We ran r²SCAN+rVV10 on a 5-layer stack of MoS2 in AbA CaC BcB CaC AcA stacking (stacking listed bottom to top, anions in uppercase) (remark: not checked against measurements) and found that its valence band maximum relative to the vacuum above (at Γ) is -5.531 eV, its share of the valence band maximum on layer 1 from the bottom is 10 %, its share of the valence band maximum on layer 2 from the bottom is 32 %, its share of the valence band maximum on layer 3 from the bottom is 32 %, its share of the valence band maximum on layer 4 from the bottom is 21 % and its share of the valence band maximum on layer 5 from the bottom is 4 %. We ran rev-vdW-DF2 with spin-orbit coupling on a 3-layer stack of α-In2Se3 (fourfold side down) in AbBcA CbBaC AbBcA stacking (sites lettered from the bottom, anions in capitals) (remark: not checked against measurements; rough, as the gap is nearly or fully closed) and found that its valence band maximum relative to the vacuum above (at 0.30 of the way from Γ to M) is -6.456 eV, its share of the valence band maximum on layer 1 from the bottom is 0.00 %, its share of the valence band maximum on layer 2 from the bottom is 0.00 %, its share of the valence band maximum on layer 3 from the bottom is 100 %, its conduction band minimum relative to the vacuum above (at 0.15 of the way from Γ to K) is -6.518 eV and its share of the conduction band minimum on layer 1 from the bottom is 34 %.